DFT results

Formula & Symmetry & Theory & Result \\
\hline
Hf2TaRu5Si2 & P4/mbm & r2SCAN & mean Bader charge (Hf) 1.80 e; mean Bader charge (Ta) 1.31 e; mean Bader charge (Ru) -1.20 e; mean Bader charge (Si) 0.54 e \\
tetragonal As3 Ir4 La2 Sc1 & P-4m2, No. 115 & r2SCAN & mean Bader charge (La) 1.57 e; mean Bader charge (Sc) 1.52 e; mean Bader charge (Ir) -0.96 e; mean Bader charge (As) -0.28 e \\